Calculated properties

* BaZn3Al2 (Cmcm), (112) surface: r2SCAN+rVV10 work function 3.3 eV
* hexagonal ordered W₀.₇₅Mo₀.₂₅S₂ (No. 187): rev-vdW-DF2 density 6.95 g/cm³, energy above competing phases 0 meV/atom
* tetragonal CdBeTe₂ (No. 122): Boltzmann equation in r2SCAN+rVV10 share of the lattice thermal conductivity that is tunnelling between modes at 300 K by the Boltzmann equation in r2SCAN 1.47 %, ratio of the best direction's lattice thermal conductivity to the worst's at 300 K by the Boltzmann equation in r2SCAN 1.18, lattice thermal conductivity in its worst direction at 300 K by the Boltzmann equation in r2SCAN 5.83 W/(m K), mean width of the phonons, as a share of their frequency, at 300 K by the Boltzmann equation in r2SCAN 0.82 %, mean lattice thermal conductivity in r2SCAN with dispersion forces at 300 K 6.5 W/(m K)
* tetragonal Tl₂MgF₄ (No. 139): HSE computed least direct gap 4.70 eV, computed band gap with spin-orbit coupling 4.49 eV
* rhombohedral ordered Hf₀.₂Zr₀.₈N (No. 166): GGA-PBEsol density 8.69 g/cm³, energy above competing phases 12 meV/atom, states at Fermi level 0.37 per eV per atom
* cubic Zn₄OS₃ (No. 215): r²SCAN bulk modulus 91 GPa
* orthorhombic YAsTe (No. 62): r2SCAN+rVV10 volume 25 Å³/atom
* triclinic Mg₄ZrN₄ (No. 2): r2SCAN+rVV10 bulk modulus 116 GPa
* chalcopyrite zinc tin arsenide (No. 122), temperature: 300, bands: hse06, carriers: electrons, doping: 19: strained cells' stresses (r2SCAN) longitudinal modulus, as AMSET was given it 110 GPa
* trigonal Y₂ScN₃ (No. 164), (10-12)-oriented surface: r2SCAN+rVV10 ionization energy 3.4 eV
* LiSrAs (Pnma): G0W0 from r2SCAN complexity factor of the holes by G0W0 0.9, hole mass by G0W0, in the lightest direction 0.34 mₑ, hole mass by G0W0, in the heaviest direction 0.79 mₑ, assured complexity factor of the holes by G0W0 0.9, assured density-of-states mass of the holes by G0W0 0.47 mₑ
* orthorhombic ordered In₀.₅Al₀.₅N (No. 33): r2SCANh static permittivity 10
* orthorhombic CaYO(BO₃) (No. 62): G0W0 from r2SCAN (with r2SCAN's spin-orbit coupling added) computed least direct gap by G0W0 with spin-orbit coupling 7.02 eV, computed excess of the least direct gap over the band gap by G0W0 with spin-orbit coupling 0.00 eV
* rhombohedral ordered Cd₀.₈Zn₀.₂Te (No. 160): G0W0 from r2SCAN complexity factor of the holes by G0W0 1.0, hole mass by G0W0, in the lightest direction 0.39 mₑ, hole mass by G0W0, in the heaviest direction 1.33 mₑ, assured complexity factor of the holes by G0W0 1.0, assured density-of-states mass of the holes by G0W0 0.51 mₑ
* monoclinic Sr₂VCl₆ (No. 14), (011)-oriented surface: r²SCAN surface energy 0.3 J/m2
* cubic ordered BaHf₀.₅Ti₀.₅O₃ (No. 225): Meep, on r2SCAN with the gap of HSE06 efficiency of a flat lens's zone at 633 nm 36.9 %